First-principles data

| Formula | Space group | Case | Method | Result |
|---|---|---|---|---|
| Nd5Ni2Sb | I4/mcm | - | r2SCAN | crystallographic density D_x 7.46 g/cm³; decomposition energy ΔE_d (compound minus competing phases) 33 meV atom⁻¹; total density of states (TDOS) at E_F 0.81 per eV per atom |
| TmPt3Si2 | C2/m, No. 12 | - | r2SCAN | crystallographic density D_x 13.61 g/cm³; decomposition energy ΔE_d (compound minus competing phases) -7 meV atom⁻¹; total density of states (TDOS) at E_F 0.42 per eV per atom |
| indium orthoniobate | P2/c, No. 13 | - | r2SCAN+rVV10 | crystallographic density D_x 6.27 g/cm³; decomposition energy ΔE_d (compound minus competing phases) -58 meV atom⁻¹; E_coh 6.01 eV per atom |
| Lu3Co2Si3 | Cmcm, No. 63 | - | r2SCAN | crystallographic density D_x 8.92 g/cm³; decomposition energy ΔE_d (compound minus competing phases) -7 meV atom⁻¹; E_coh 5.32 eV per atom; total density of states (TDOS) at E_F 0.34 per eV per atom |
| Sc3Ni2In4 | P-6, No. 174 | - | r2SCAN | crystallographic density D_x 6.84 g/cm³; decomposition energy ΔE_d (compound minus competing phases) -28 meV atom⁻¹; E_coh 3.98 eV per atom; total density of states (TDOS) at E_F 0.26 per eV per atom |
| SrLa8Hf15Ir16 | P-4m2, No. 115 | - | PBEsol | crystallographic density D_x 13.03 g/cm³; decomposition energy ΔE_d (compound minus competing phases) 54 meV atom⁻¹; total density of states (TDOS) at E_F 0.81 per eV per atom |
| LaPt2Al2 | Cmme | no spin | r2SCAN | crystallographic density D_x 9.94 g/cm³; E_coh 5.69 eV per atom; total density of states (TDOS) at E_F 0.482 per eV per atom |
| rubidium tetrafluoroaluminate | P4/mbm, No. 127 | - | r2SCAN+rVV10 | crystallographic density D_x 3.89 g/cm³; decomposition energy ΔE_d (compound minus competing phases) -28 meV atom⁻¹; E_coh 5.05 eV per atom |